Q: What does r²SCAN give for Pu2Si3 (space group Fmmm, orthorhombic)?
A: The maximum local magnetic moment is 4.91 μ_B, the magnetization is 0.00 T, the magnitude of the spin polarization at the Fermi level is 0.00 % and the min(E_non-FM) − EFM is -6 meV per magnetic atom.

Q: What does r²SCAN give for Zn3Mn9O16 (space group P-4m2, tetragonal) (remark: the magnetic order is undecided)?
A: The maximum local magnetic moment is 3.91 μ_B, the magnetization is 0.19 T and the min(E_non-FM) − EFM is -73 meV per magnetic atom.

Task: estimate the r2SCANh result for LiNb8O10 (space group I4_1/amd, tetragonal).
Answer: maximum local magnetic moment 0.21 μ_B and magnetization 0.00 T

Q: What does r²SCAN give for ZrVO4 (space group C2/c, monoclinic)?
A: The maximum local magnetic moment is 0.75 μ_B, the magnetization is 0.00 T and the min(E_non-FM) − EFM is -1 meV per magnetic atom.